{"formula": "Bi3AsS6", "sg": "Cmc21", "xc": "r2SCAN meta-GGA", "refractive indices for light polarised (along a)": 3.319, "refractive indices for light polarised (along b)": 3.315, "refractive indices for light polarised (along c)": 3.514}
{"formula": "GeB₄O₇", "sg": "Pmn2₁", "xc": "r2SCAN meta-GGA", "refractive indices for light polarised (along a)": 1.894, "refractive indices for light polarised (along b)": 1.887, "refractive indices for light polarised (along c)": 1.847}
{"formula": "LuY₇O₁₂", "sg": "I2₁2₁2₁", "xc": "r2SCAN meta-GGA", "refractive indices for light polarised (along a)": 1.940, "refractive indices for light polarised (along b)": 1.941, "refractive indices for light polarised (along c)": 1.939}
{"formula": "CdBe₄Te₅", "sg": "I4̄m2", "xc": "r2SCAN meta-GGA", "refractive indices for light polarised (across c)": 2.651, "refractive indices for light polarised (along c)": 2.694}
{"formula": "SeF", "sg": "P1", "xc": "r2SCAN and r2SCAN+rVV10", "refractive indices for light polarised (at θ = 55° from z and φ = 92° from x)": 1.850, "refractive indices for light polarised (at θ = 36° from z and φ = −81° from x)": 1.868, "refractive indices for light polarised (at θ = 86° from z and φ = −175° from x)": 2.595}
{"formula": "Mg₂Cd₂TeSe₃", "sg": "C2", "xc": "r2SCAN and r2SCAN+rVV10", "refractive indices for light polarised (at θ = 63° from z and φ = 180° from x)": 2.325, "refractive indices for light polarised (along b)": 2.326, "refractive indices for light polarised (at θ = 27° from z and φ = 0° from x)": 2.329}
{"formula": "epsilon-gallium telluride", "xc": "r2SCAN meta-GGA", "refractive indices for light polarised (across c)": 3.051, "refractive indices for light polarised (along c)": 2.654}
{"formula": "Cd₂ZnSe₂S", "sg": "Cmc2₁", "xc": "r2SCAN and r2SCAN+rVV10", "refractive indices for light polarised (along a)": 2.473, "refractive indices for light polarised (along b)": 2.454, "refractive indices for light polarised (along c)": 2.461}
{"formula": "SrCaMgSbP", "sg": "Cmc2₁", "xc": "r2SCAN meta-GGA", "refractive indices for light polarised (along a)": 2.822, "refractive indices for light polarised (along b)": 2.771, "refractive indices for light polarised (along c)": 2.848}
{"formula": "RbCO₂N₅", "sg": "Cc", "xc": "r2SCAN meta-GGA", "refractive indices for light polarised (at θ = 28° from z and φ = 180° from x)": 1.491, "refractive indices for light polarised (along b)": 1.571, "refractive indices for light polarised (at θ = 62° from z and φ = 0° from x)": 1.599}
{"formula": "Dy₃GaO₆", "sg": "Cmc2₁", "xc": "r2SCAN meta-GGA", "refractive indices for light polarised (along a)": 1.961, "refractive indices for light polarised (along b)": 1.957, "refractive indices for light polarised (along c)": 1.995}
{"formula": "Ga₂GeS", "sg": "I4̄2d", "xc": "r2SCAN meta-GGA", "refractive indices for light polarised (across c)": 3.278, "refractive indices for light polarised (along c)": 3.436}